Calculations on a peroxide defect (q = +2) formed by hole self-trapping in amorphous In-Ga oxide with In:Ga = 1:1 (on atoms within a few Å of an O site at the top of the valence band, originally bonded to In at 2.00 Å, In at 2.04 Å, Fermi level at the conduction band minimum, against the perfect film) with DD-PBE0 (remark: a learned potential made the glass; not checked against measurements, and a related check on crystals missed; one site in one model; includes a lasting rearrangement of the glass) yield an E^f (q = +2) of 3.84 eV.

Calculations on substitutional N on the O site in the TiN(001)/m-ZrO2(010)/TiN(001) metal–insulator–metal stack (in m-ZrO2, 9.8 Å from the outermost atomic plane of the electrode at interface 1, coordinated by 3 Zr, 9.2×10¹³ cm⁻²) with r2SCAN (remark: one site in one model) yield a defect charge state q at the Fermi level of the electrode of -1 e, a defect-to-electrode electron transfer (Bader charge analysis) of -0.34, a net Bader charge of the N atom of -1.60 e and a distance from the N atom to its nearest bonded neighbour, Zr of 2.01 Å.

With RPBE//rev-vdW-DF2, we obtain for RuO(chd) adsorbed on Ru(10-11) (chd: 1,3-cyclohexadiene) (remark: the same calculation in rev-vdW-DF2 missed its lab check) a reaction energy to form it from solid ruthenium and gaseous CH4, H2O and H2 of 6.94 eV.

With RPBE//r2SCAN+rVV10, we obtain for the etch step (*C)3SiH + H2O(g) + H2O(g) → (*C)3Si(OH) + H2(g) + H2O(g) (H2O replacing H, with a second H2O as the proton's relay) on SiC (4H polytype, (0001) surface, each top Si singly H-terminated) (0.98 nm² supercell) (remark: r2SCAN+rVV10 missed its lab check on barriers; on the hexagonally stacked one of this polytype's two terraces) an E_act (adsorbed reactants → TS) of 1.85 eV, a transition-state energy minus the sum of the isolated reactant energies of 1.75 eV and a transition-state energy relative to the adsorbed products of 2.42 eV.

With r2SCAN+rVV10, we obtain for the reaction Pb (adatom) + Si (top layer) → Pb (top layer) + Si (adatom) (an adatom's exchange into the top layer) on adsorbate-free Si(001)-(2×1) strained biaxially by −1.5% in the surface plane (surface cell area 2.29 nm²) a change in zero-point energy on reaction of -0.01 eV.

Calculations on aqueous C4H16N3³⁺ (singlet, protonated at amine N ×3; ligand, in any protonation state: diethylenetriamine) with B3LYP-D4/C-PCM with 12 explicit outer waters yield an average number of H-bonds donated to outer-shell waters of 7.3 and a ⟨nHB⟩ accepted from outer-shell waters of 0.0.

With harmonic transition-state theory on RPBE//rev-vdW-DF2, we obtain for the transfer of one Cl atom from SiCl3N(C(CH3)(NCH(CH3)2))(CH(CH3)2)* to the Si-terminated NiSi2(111) surface, leaving SiCl2N(C(CH3)(NCH(CH3)2))(CH(CH3)2)* (remark: a lower, chelated state may have been missed; the saddle is mainly another motion than the bond's breaking; the reactant is unbound in this method, so this means little) a log₁₀ of the forward rate constant kf (s⁻¹) at 200 °C of -4.9, a log₁₀ of the forward rate constant kf (s⁻¹) at 300 °C of -2.1 and a log₁₀ of the forward rate constant kf (s⁻¹) at 400 °C of -0.1.

Calculations on an O atom (bonded to 1 In and 3 Ga; 2.95 Å from the defect) at an O vacancy (charge 0; the missing O was bonded to 1 In, 1 Ga and 1 Zn; nearest metals Ga at 1.6 Å, Zn at 1.6 Å, In at 2.0 Å, In at 3.5 Å and Ga at 3.6 Å) in amorphous In-Ga-Zn oxide (In:Ga:Zn = 2:1:2) with r2SCAN (remark: such values missed their lab check; a learned potential made the glass) yield a C_Q (e²qQ/h) of ¹⁷O of -2.29 MHz and an EFG tensor asymmetry of 0.20.